Computed values

Formula  Symmetry  Method  Magnetization M [μB/atom]
Zn2AlO2N  Pca21  r2SCAN meta-GGA  0.0
CuNi9O10  P-1  r2SCAN meta-GGA  0.1